Simulation summary

[r²SCAN] Pt4 Ta3 (space group No. 139): L* (CIELAB colour) = 76, redness (a*) = -2, yellowness (b*) = -5, CIELAB chroma = 6
[r²SCAN] Ag1 Ca1 Y2 (space group No. 99): L* (CIELAB colour) = 78, redness (a*) = -2, yellowness (b*) = 2, CIELAB chroma = 3
[r²SCAN+rVV10] La6 P3 Se2 Te1 (space group No. 12): L* (CIELAB colour) = 55, redness (a*) = -9, yellowness (b*) = -8, CIELAB chroma = 12
[r²SCAN] Y3C5 (space group P4/mmm): L* (CIELAB colour) = 71, redness (a*) = -1, yellowness (b*) = 24, CIELAB chroma = 24
[r²SCAN] L12 HfAl3 (space group No. 221): L* (CIELAB colour) = 74, redness (a*) = 2, yellowness (b*) = -4, CIELAB chroma = 4
[r²SCAN] SrLaZn4 (space group P6/mmm): L* (CIELAB colour) = 79, redness (a*) = 1, yellowness (b*) = 2, CIELAB chroma = 2
[r²SCAN] BaCeCuS4 (space group P21/m): L* (CIELAB colour) = 59, redness (a*) = 4, yellowness (b*) = 12, CIELAB chroma = 13
[r²SCAN] Au5 Cu1 Mg6 (space group No. 65): L* (CIELAB colour) = 95, redness (a*) = -1, yellowness (b*) = 0.00, CIELAB chroma = 1
[r²SCAN] B4 C3 Co4 Y3 (space group No. 139): L* (CIELAB colour) = 77, redness (a*) = 1, yellowness (b*) = 2, CIELAB chroma = 2
[r²SCAN] Ga1 Hf1 Ir1 Sc1 (space group No. 99): L* (CIELAB colour) = 77, redness (a*) = 2, yellowness (b*) = 2, CIELAB chroma = 3
[r²SCAN] Hf3 In1 (space group No. 221): L* (CIELAB colour) = 81, redness (a*) = 4, yellowness (b*) = 5, CIELAB chroma = 6
[r²SCAN] Co1 Ge2 Hf2 (space group No. 12): L* (CIELAB colour) = 75, redness (a*) = 2, yellowness (b*) = 4, CIELAB chroma = 4
[r²SCAN] Ni2CuIn (space group Pmmn): L* (CIELAB colour) = 79, redness (a*) = 0.00, yellowness (b*) = 5, CIELAB chroma = 5
[r²SCAN] MnNi3Al2 (space group P-3m1): L* (CIELAB colour) = 77, redness (a*) = 0.00, yellowness (b*) = 8, CIELAB chroma = 8
[r²SCAN] Cu1 Pd4 Sb3 Sr2 (space group No. 115): L* (CIELAB colour) = 75, redness (a*) = 2, yellowness (b*) = 6, CIELAB chroma = 6
[r²SCAN] YPdAl (space group Pbcm): L* (CIELAB colour) = 79, redness (a*) = -1, yellowness (b*) = 13, CIELAB chroma = 13
[r²SCAN] CaTiIr2Ga (space group I-4m2): L* (CIELAB colour) = 75, redness (a*) = 0.00, yellowness (b*) = -3, CIELAB chroma = 3
[r²SCAN+rVV10] ScBi (space group P63/mmc): L* (CIELAB colour) = 73, redness (a*) = -1, yellowness (b*) = -1, CIELAB chroma = 1
[r²SCAN] YTi2Ga4 (space group I4/mmm): L* (CIELAB colour) = 76, redness (a*) = 0.00, yellowness (b*) = 2, CIELAB chroma = 2
[r²SCAN] LaRh2SnAs (space group P4/nmm): L* (CIELAB colour) = 73, redness (a*) = -3, yellowness (b*) = 3, CIELAB chroma = 4
[r²SCAN] Ca2AuZn7 (space group P-4m2): L* (CIELAB colour) = 92, redness (a*) = -2, yellowness (b*) = 9, CIELAB chroma = 9
[r²SCAN] Au4 Ga1 Sn1 (space group No. 12): L* (CIELAB colour) = 86, redness (a*) = -1, yellowness (b*) = 1, CIELAB chroma = 1
[r²SCAN] In6 Pt1 Sr2 (space group No. 164): L* (CIELAB colour) = 83, redness (a*) = 3, yellowness (b*) = 9, CIELAB chroma = 9
[r²SCAN] ZrWB2 (space group Amm2): L* (CIELAB colour) = 78, redness (a*) = 0.00, yellowness (b*) = 7, CIELAB chroma = 7
[r²SCAN+rVV10] Bi3 La4 N2 (space group No. 12): L* (CIELAB colour) = 64, redness (a*) = -2, yellowness (b*) = -1, CIELAB chroma = 2
[r²SCAN] Ta3RuB7 (space group Cmcm): L* (CIELAB colour) = 83, redness (a*) = -1, yellowness (b*) = 6, CIELAB chroma = 6
[r²SCAN] Sn2 Zn1 (space group No. 225): L* (CIELAB colour) = 96, redness (a*) = -4, yellowness (b*) = 8, CIELAB chroma = 9
[r²SCAN] Ag1 La5 (space group No. 123): L* (CIELAB colour) = 83, redness (a*) = 1, yellowness (b*) = -2, CIELAB chroma = 3
[r²SCAN+rVV10] Bi-IV (space group No. 64): L* (CIELAB colour) = 90, redness (a*) = 0.00, yellowness (b*) = 2, CIELAB chroma = 2
[r²SCAN] La1 Sc2 Se4 (space group No. 63): L* (CIELAB colour) = 54, redness (a*) = -1, yellowness (b*) = -12, CIELAB chroma = 12
[r²SCAN+rVV10] Au4In2Bi3 (space group C2/m): L* (CIELAB colour) = 87, redness (a*) = 0.00, yellowness (b*) = 1, CIELAB chroma = 2
[r²SCAN] Al1 Ca2 Pt2 Zn1 (space group No. 72): L* (CIELAB colour) = 86, redness (a*) = -2, yellowness (b*) = 13, CIELAB chroma = 13